{"formula": "K₄RuN₆O₁₂", "sg": "R3̄", "case": "neutral K monovacancy (site 2 of 2), 46 atoms per supercell, pure elements as reference", "xc": "MACE-MPA-0 (machine-learned potential)", "defect formation energy [eV]": 2.94}
{"formula": "ScOF (scandium oxide fluoride)", "sg": "Pnma", "case": "S-for-O substitution, 1 out of 16", "xc": "r2SCAN0", "computed widest gap near the Fermi level [eV]": 6.694, "computed gap between filled and empty levels [eV]": 6.694}
{"formula": "Hf₂NiSi₂", "sg": "P4/mbm", "case": "(100) face, thickness t = 9.2 Å", "xc": "r2SCAN meta-GGA", "density of states within about 0.2 eV of the Fermi level [states/eV per atom]": 0.445}
{"formula": "V₂Pd₃", "sg": "Cmcm", "xc": "MACE-MPA-0 (machine-learned potential)", "lowest optical phonon at the zone centre (negative if imaginary) [cm⁻¹]": 81.48}
{"formula": "Mn4CuS8", "sg": "F-43m", "xc": "r2SCAN meta-GGA", "remark": "not the ground state", "lattice constant a [Å]": 9.763, "density [g/cm³]": 3.853, "mean distance to the nearest neighbour [Å]": 2.310, "shortest distance between two atoms [Å]": 2.248}
{"formula": "CaPS₃", "case": "Se-for-P substitution in a sheet, 1 out of 6", "xc": "HLE17", "remark": "doubtful: the cell's symmetry or starting geometry may have kept it from a lower structure", "largest spin moment on one atom [μB]": 0.197}
{"formula": "Sc3Co2Al4", "sg": "P-6", "xc": "DFT-LDA", "density of states within about 0.4 eV of the Fermi level [states/eV per atom]": 0.671, "spin polarisation near the Fermi level [%]": -2.99, "largest spin moment on one atom [μB]": 0.189}
{"formula": "TaNbPd", "sg": "P4/nmm", "case": "neutral Ta monovacancy, calculated in a cell of 24 atoms", "xc": "r2SCAN meta-GGA", "density of states within about 0.4 eV of the Fermi level [states/eV per atom]": 0.760}
{"formula": "YSc₂Sb₃", "sg": "I4/mmm", "case": "(100) face, thickness t = 6.3 Å", "xc": "r2SCAN meta-GGA", "remark": "doubtful", "density of states within about 0.2 eV of the Fermi level [states/eV per atom]": 0.406}
{"formula": "RuIr₃S₈", "sg": "R3̄", "xc": "HSE06 hybrid DFT", "density of states within about 0.4 eV of the Fermi level [states/eV per atom]": 0.521}
{"formula": "Pb₅CdSe₃Te₃", "sg": "P1", "case": "Sb-for-Te substitution (next to 1 Cd and 5 Pb), 1 out of 6", "xc": "HSE06 hybrid DFT", "substitution energy [eV]": 1.62}
{"formula": "LaY₆LuSi₈", "sg": "Cm", "xc": "mBEEF", "volume [Å³/atom]": 22.0}